Calculated properties

Crystal & Method & Remark & Result \\
\hline
amorphous Si87B13 oxide & r2SCAN+rVV10 & a learned potential made the glass & mass density 2.155 g cm⁻³; Young's modulus E 61.1 GPa; mean cation coordination number 3.86; average bond length 1.595 angstrom; ΔE_form -2.92 eV atom⁻¹ \\
Se₀.₅₅S₀.₁₈Ge₀.₁₆Te₀.₁₁ glass & r2SCAN with HSE06's shift & a learned potential made the glass & real part of the refractive index at 1550 nm 2.629 \\
amorphous Mo51Ti37Co12 & r²SCAN & a learned potential made the glass & mass density 7.841 g cm⁻³; ⟨CN⟩ 12.9; average bond length 2.846 angstrom; ΔE_form 0.107 eV atom⁻¹ \\
Sn₀.₃₈In₀.₃₅Si₀.₂₇Ox glass & r2SCAN with HSE06's shift & a learned potential made the glass & real part of the refractive index at 633 nm 1.926 \\
Sb₀.₃₆Se₀.₃₆Ge₀.₂₈ glass & r2SCAN with HSE06's shift & a learned potential made the glass & real part of the refractive index at 1550 nm 4.418 \\
B₀.₅Al₀.₃₁P₀.₁₉Ox glass & r2SCAN+rVV10 & a learned potential made the glass & mass density 2.258 g cm⁻³; Young's modulus E 50.9 GPa; mean cation coordination number 3.60; average bond length 1.550 angstrom; ΔE_form -2.70 eV atom⁻¹ \\
As₀.₄Se₀.₃₈Ge₀.₂₂ glass & r2SCAN with HSE06's shift & a learned potential made the glass; this method failed a lab check: Tauc gap, between like materials & theoretical E_Tauc 1.11 eV \\
amorphous Si47Se53 & r2SCAN+rVV10 & a learned potential made the glass & mass density 3.255 g cm⁻³; Young's modulus E 29.6 GPa; ⟨CN⟩ 2.95; average bond length 2.317 angstrom; ΔE_form -0.260 eV atom⁻¹ \\
Hf₀.₅₂Zr₀.₃₁Ta₀.₁₇Ox glass & r²SCAN & a learned potential made the glass & static k value 20.7 \\
amorphous Al43Hf41Sc11Ta5 oxide & r2SCAN with HSE06's shift & a learned potential made the glass & theoretical E_Tauc 5.27 eV; real part of the refractive index at 633 nm 1.955 \\
Si₀.₇Al₀.₂₄La₀.₀₆Ox glass & r²SCAN & a learned potential made the glass & theoretical band gap (tail states included) 4.07 eV \\
As₀.₃₈Te₀.₃₄₁Se₀.₂₇₉ glass & a learned potential & - & mass density 4.890 g cm⁻³; atomic number density ρ0 31.32 atoms/nm³; ⟨r⟩ 2.438 \\